Computed values

[dielectric-dependent range-separated hybrid r²SCAN] Nb on Mo's site beside O on S's site in free-standing monolayer 2H-MoS2 (remark: such values missed their lab check): (−/0) defect level above the top of the valence band = 1.07 eV, (−/0) defect level below the bottom of the conduction band = 1.68 eV, charge-state transition energy E(0/-1) on the absolute vacuum scale = -5.59 eV
[r2SCAN] monoclinic hafnium oxide, complex of H in an interstitial position and C incorporated on the O sublattice, at the O site with 4 Hf neighbors (average distance 2.20 Å), spin moment 1 μB in the -2 charge state and 0 μB in the -3 charge state (remark: one charge is never the lowest (negative U); the pair isn't bound at some charges; this method missed its lab check): (3−/2−) defect level above the top of the valence band = 2.44 eV, (3−/2−) defect level below the bottom of the conduction band = 2.14 eV
[r2SCAN] 4H-silicon carbide, complex of H in an interstitial position and a C antisite on the Si site, quasi-cubic Si site, spin moment 1 μB in charge state 0 and 0 μB in charge state -1 (remark: this method missed its lab check): (−/0) defect level above the top of the valence band = 2.23 eV, (−/0) defect level below the bottom of the conduction band = 0.38 eV
[DD-r²SCAN] beta-Si3N4 (space group P63/m), As on N's site, on the N site with 3 Si neighbours at a mean 1.74 Å, net spin 0 μB at charge 0 and 1 μB at charge -1 (remark: one charge is never the lowest (negative U)): (−/0) defect level above the top of the valence band = 5.77 eV, (−/0) defect level below the bottom of the conduction band = 1.18 eV
[DD-r²SCAN] monoclinic ZrO2 (space group P21/c), Pd on Zr's site, in its lowest form at each charge (remark: not checked against measurements): (2−/−) defect level above the top of the valence band = 2.81 eV, pressure coefficient of the (-1/-2) charge transition level with respect to the valence band edge = 5 meV/GPa, pressure coefficient of the (-1/-2) transition level relative to the conduction band, as depth below the CBM = -3 meV/GPa
[HSE06] diamond cubic silicon (space group Fd-3m, No. 227), substitutional W dopant, N↑ − N↓ equivalent to 2 μB at q = 0 and 1 μB at q = -1: (−/0) defect level above the top of the valence band = 1.10 eV, (−/0) defect level below the bottom of the conduction band = 0.04 eV